First-principles data

formula, system, method, remark, interaction energy (0.9 Å apart) [eV], interaction energy (1.6 Å apart) [eV], interaction energy (1.8 Å apart) [eV]
single gas-phase pair of neutral Ne and Rh atoms, "lowest-lying state found, measured from the free-atom dissociation limit", scalar-relativistic CCSD(T), "not checked against measurements; less sure, as one determinant describes the pair poorly", 110.5, 4.762, 2.134